Computed values

P6_3mc Ru7B3(10-10)/I4_1/amd YSi2(001) stack; r²SCAN+rVV10; work of separation: 4.30 J/m²; shortest distance across: 2.10 Å; contact potential: 0.277 eV
Im-3m Li(100)/I4/m Nb4N5(001) stack; r²SCAN+rVV10; work of separation: 2.10 J/m²; shortest distance across: 1.92 Å; contact potential: 0.0120 eV
P6_3/mmc Co(0001)/Pnma SrZnO2(001) interface; r²SCAN+rVV10 with HSE06 band edges (remark: this method failed a lab check: a barrier's change between two metals on one substrate); electron barrier: 0.794 eV; hole barrier: 3.06 eV
Im-3m Ta(111) on Fm-3m HfO2(111); r²SCAN+rVV10 with HSE06 band edges (remark: this method failed a lab check: a barrier's change between two metals on one substrate); electron barrier: 1.78 eV; hole barrier: 3.65 eV